DFT results

r2SCAN+rVV10 gives a C atom (bonded to 3 H and Al; one of 2 alike) of intact adsorbed AlMe2Cl on bare amorphous Al2O3 (coverage 0.90 per nm²) (remark: one small patch, and a learned potential made the glass; at best metastable, as a reacted form is lower) a shortest C-H bond distance of 1.09 Å, a maximum bond distance r_max(C–H) of 1.10 Å, a d(C–Al) of 1.94 Å and a vertical distance above the highest heavy atom of the adsorbate-free surface of 2.3 Å.

harmonic transition-state theory on RPBE//rev-vdW-DF2 gives the reaction RuH2(PF3)* → RuH(PF3)* + H* on Ru/Si-terminated CsCl-type RuSi(110) a log10 k_fwd (s⁻¹) at 200 °C of 7.3, a log10 k_fwd (s⁻¹) at 300 °C of 8.3, a log10 k_fwd (s⁻¹) at 400 °C of 9.0 and a log10 of the reverse reaction rate per site in s⁻¹ at unit coverages and 300 °C of 10.0.

ωB97M-V/SMD//B3LYP-D4 with 12 explicit outer waters predicts that [Al(OH)(H2O)5]²⁺ in aqueous solution (six-coordinate octahedral, total spin 0) has a mean IAO-derived total charge carried by the outer-shell waters of 0.66 e.

RPBE//rev-vdW-DF2 gives the reaction Mo((CH3)3CN)2(N(CH3)2)2(g) + Zn(C2H5)2(g) → Mo(s) + Zn(g) + 2 CH3C(CH2)CH3(g) + 2 C2H4(g) + 4 HCN(g) + 6 H2(g) (remark: this method missed its lab check, putting depositions too far uphill) a reaction energy (electronic) of 8.98 eV, a reaction free energy at 200 °C with each gas at 1 bar of -1.41 eV, a reaction free energy at 300 °C with each gas at 1 bar of -3.21 eV and a reaction free energy at 400 °C with each gas at 1 bar of -5.02 eV.

transition-state theory on rev-vdW-DF2//r2SCAN+rVV10 gives the reaction [C2H2N3]* + Ru(EtCp)2 → EtCp* + [C2H2N3]Ru(EtCp) (Ru(EtCp)2 = bis(ethylcyclopentadienyl)ruthenium) at a full inhibitor layer of 1,2,4-triazole (bound by triazole + OH* → C2H2N3* + H2O; 3.4 per nm²), less one molecule per cell, on a-SiO2 slab with 4.1 surface OH per nm² (1.45 nm² supercell, gas pressure 10 Pa) (remark: not checked against measurements; a higher saddle may lie on the way; from a constrained structure, not a true saddle; one patch of a glass that a learned potential made; the by-product is still bonded; the slab has a lower form; with estimated vibrations) a lg(r_net / s⁻¹) per site, competing pathways excluded, T = 150 °C of -36.9, a lg(r_net / s⁻¹) per site, competing pathways excluded, T = 250 °C of -30.5 and a lg(r_net / s⁻¹) per site, competing pathways excluded, T = 350 °C of -26.1.

r2SCAN+rVV10 predicts that one H2 molecule in a-TiSi2O6 (single-cell bottleneck in a ring containing 2 titanium, 4 silicon and 6 oxygen atoms, center-to-nearest-atom distance 1.94 Å in the pristine glass, closest approach 2.26 Å between H and O) (remark: not checked against measurements; a learned potential made the glass; counted from a lower form of the glass) has a migration barrier from the lowest-energy site to the highest saddle point on the most favorable path through the glass of 0.46 eV.

r2SCAN gives gold replacing hafnium in m-HfO2 (spin-polarized, total moment 0 μB at charge state -3 and 1 μB at charge state -4) (remark: it has rearranged away from the named sites; one charge is never the lowest (negative U); such energies were too low in their lab check) a vertical defect-to-conduction-band transition energy, initial charge -4 of 1.90 eV.

HSE06-D3(BJ)//r2SCAN+rVV10 gives the reaction SiH4(g) → SiH3* + H* (dissociative adsorption) at two bonded surface atoms (bare Ge and bare Ge) on otherwise H-covered Si(110) (1.25 nm² cell) (remark: r2SCAN+rVV10 missed its lab check on barriers) a ΔE‡ (from the adsorbed state) of 0.74 eV, a TS energy vs. separated reactants of 0.31 eV, an Ea,rev of 2.16 eV and an overall activation energy, largest rise from any state to a later one of 0.74 eV.

transition-state theory on rev-vdW-DF2//r2SCAN+rVV10 gives the reaction O-[C4H12NSi]* + MoO2Cl2 → O-MoOCl2(O[C4H12NSi])* at a full inhibitor layer of bis(dimethylamino)dimethylsilane (bound by SiMe2(NMe2)2 + H* → SiC4H12N* + C2H7N; 2.0 per nm²) on β-Si3N4(0001) with 6.0 OH and 6.0 NH per nm² (1.50 nm² cell, gas at 10 Pa) (remark: not checked against measurements; from a constrained structure, not a true saddle; the slab has a lower form; with estimated vibrations) a lg(r_net / s⁻¹) per site, competing pathways excluded, T = 250 °C of -19.6, a lg(r_net / s⁻¹) per site, competing pathways excluded, T = 400 °C of -15.6 and a lg(r_net / s⁻¹) per site, competing pathways excluded, T = 550 °C of -13.0.

LAK on r2SCAN geometries predicts that a Zn atom (bonded to 6 O; to 5 O without the defect; 3.64 Å from the defect) at an O vacancy (charge +2; the missing O was bonded to 2 In, 1 Ga and 1 Zn; nearest metals Ga at 2.0 Å, In at 2.1 Å, In at 2.5 Å, Zn at 2.6 Å and Zn at 3.2 Å) in amorphous indium gallium zinc oxide with an atomic ratio of In:Ga:Zn = 4:2:3 (remark: such values missed their lab check; a learned potential made the glass; the sign means little, as η is near 1) has a C_Q (e²qQ/h) of ⁶⁷Zn of -10.9 MHz.

r2SCAN + harmonic transition-state theory predicts that a regular Si-O bond near the interface of monoclinic HfO2(001) on amorphous SiO2 (0.6 Å into the amorphous SiO2 from interface 1, total charge 0, reaction: Si-O + H2O → Si-OH + H-O) (remark: one path at one site in one model; the bonds that change differ from those named; only H's modes are counted; no tunnelling; not checked against measurements) has a kH/kD for the forward reaction at 125 °C of 3.9, a kH/kD for the forward reaction at 400 °C of 2.5, a reverse H/D kinetic isotope effect at 125 °C of 3.0 and a reverse H/D kinetic isotope effect at 400 °C of 2.1.

LAK ΔSCF on r2SCAN geometries predicts that a Zn atom (with a share of the trapped electrons; neighbours O at 2.08, 2.15, 2.22 and 2.23 Å; nearest metal In at 2.56 Å; 4.61 Å from the defect) at interstitial H (charge -1; as a hydroxyl; nearest metals Ga at 2.3 Å, In at 2.4 Å, Ga at 2.4 Å, Ga at 2.6 Å and In at 3.0 Å) in amorphous InGaZnO4 (remark: not checked against measurements; a learned potential made the glass; metals trap two of the electrons, and in HSE06 such forms are almost never as stable as charge +1; includes a lasting rearrangement of the glass; without the cell's charged background, about 0.2 eV higher per unit of positive charge) has a ΔBE(Zn 2p) relative to the Zn mean in the defect-free film of 0.08 eV.